DFT results

PET-OMat-S (machine-learned potential) gives Mg3Ag3Zn2 (Immm, #71) a K_0 of 64 GPa.

PET-OMat-S (machine-learned potential) predicts that Ni5Pt3Si4 (I-42m, #121) has a K_0 of 190 GPa.

r2SCAN predicts that La6Ag3Au (Amm2, #38) has a K_0 of 37 GPa.

PET-OMat-S (machine-learned potential) gives Ru7Rh5 (P-6m2) a K_0 of 274 GPa.

PBEsol predicts that Mg2CdHgTe2Se2 (P1) has a K_0 of 43 GPa.

PET-OMat-S (machine-learned potential) predicts that SrPdSb (P-6m2, #187) has a K_0 of 55 GPa.

PET-MAD-S 1.6 (machine-learned potential) predicts that Cs4CuAgAs2 (C2/m) has a K_0 of 17 GPa.

MACE-MPA-0+D3(BJ) (machine-learned potential) predicts that Sr3ScCrO6 (R-3c) (remark: not the ground state) has a K_0 of 112 GPa.

PET-OMat-S (machine-learned potential) gives Zr3NbN3 (Cmcm, #63) a K_0 of 210 GPa.

PBEsol predicts that Ni3Sb2As2 (P21/c) has a K_0 of 119 GPa.

HSE06 gives Y10Ga3As3 (P-62m, #189) a K_0 of 71 GPa.

SevenNet-l3i5 (machine-learned potential) gives Rh4Co6NiRu (P-1, #2) a K_0 of 233 GPa.

PBEsol predicts that Co2AgCu (R3m, #160) has a K_0 of 175 GPa.

PBEsol predicts that platinum(II) sulfide (PtS) (Fm-3m, #225) has a K_0 of 179 GPa.

MACE-MPA-0 (machine-learned potential) predicts that La2FeZnC (P4/mmm, #123) has a K_0 of 75 GPa.

PBEsol predicts that Rh5Sn (Cmmm, #65) has a K_0 of 250 GPa.

MACE-MPA-0 (machine-learned potential) gives ordered ZrSe0.75S0.25 (I4mm, #107) a K_0 of 63 GPa.

PBEsol gives Pt4PdZn5 (P4/mmm) a K_0 of 196 GPa.

CHGNet 0.3.0+D3(BJ) (machine-learned potential) predicts that ZrMoO5 (C2/c) has a K_0 of 43 GPa.

SevenNet-0 (machine-learned potential) gives Mg2MnCoNi4N2 (I4/mmm, #139) (remark: not the ground state) a K_0 of 141 GPa.

PET-OMat-S+D3(BJ) (machine-learned potential) predicts that Bi2SSe2 (C2/m, #12) has a K_0 of 36 GPa.

EAM (force field) predicts that Ag7Cu3 (Amm2, #38) has a K_0 of 121 GPa.

SevenNet-l3i5+D3(BJ) (machine-learned potential) predicts that Sr2CuSb (I4/mmm, #139) has a K_0 of 41 GPa.

EAM (force field) gives PdPtNi3 (Pm) a K_0 of 184 GPa.